Calculated properties

crystal; system; theory; remark; log10(k_max / s⁻¹) at 300 °C in 100 Pa N2, with k_max an upper bound on the rate constant
gas-phase reaction Al(N(CH3)2)2(Me-amd) → Al(N(CH3)2)(Me-amd) + N(CH3)2; Me-amd: N,N'-dimethylacetamidinate; a collision-limit estimate on ωB97M(2)//PBE0-D3(BJ) with Lindemann falloff; not checked against measurements; -15.8
gas-phase reaction CH2CHC(O)CHCHCCH → CHCCHCHCO + CH2CH; -; a collision-limit estimate on r²SCAN-D4//PBE0-D3(BJ) with Lindemann falloff; not checked against measurements; -9.6
gas-phase reaction CH3C(CH2)NH2 → CH2C(CH2)NH2 + H; -; a collision-limit estimate on PBE0-D3(BJ) with Lindemann falloff; not checked against measurements; -16.3
gas-phase reaction Al(CH2CHCH2)(N(CH3)2)2 → Al(N(CH3)2)2 + CH2CHCH2; -; a collision-limit estimate on CCSD(T)//PBE0-D3(BJ) with Lindemann falloff; "not checked against measurements; the program warned about an electronic state"; -7.0
gas-phase reaction CH3NH2 → CH3 + NH2; -; a collision-limit estimate on r²SCAN-D4//PBE0-D3(BJ) with Lindemann falloff; not checked against measurements; -13.9
gas-phase reaction AlH2(CH3) → AlH(CH3) + H; -; a collision-limit estimate on ωB97M(2)//PBE0-D3(BJ) with Lindemann falloff; not checked against measurements; -16.2
the gas-phase reaction NCCHO → HCO + CN; -; a collision-limit estimate on PBE0-D3(BJ) with Lindemann falloff; not checked against measurements; -26.0
gas-phase reaction Hf(CH3O)(MeCp)2(CH3) → Hf(MeCp)2(CH3) + CH3O; -; a collision-limit estimate on r²SCAN-D4//PBE0-D3(BJ) with Lindemann falloff; not checked against measurements; -19.3